Simulation summary

Compound & Space group & System & Functional & Mean density of states in a window of roughly ±0.4 eV centred on EF [states/eV per atom] \\
\hline
Sn2Si5C & Pm & - & optB88-vdW & 0.208 \\
Sr2Ag5Zn5 & Pmmm & Ba substituting for Sr (next to 10 Ag and 8 Zn), 1 in 4 & r²SCAN & 0.417 \\
purple plague (Al2Au) & Fm-3m & sodium dopant on an aluminum site, Na doping level: 12.5% & rev-vdW-DF2 & 0.340 \\
RuMoV2 & P4/mmm & iridium dopant on a ruthenium site, 1 out of 8 & GGA-PBEsol & 0.713 \\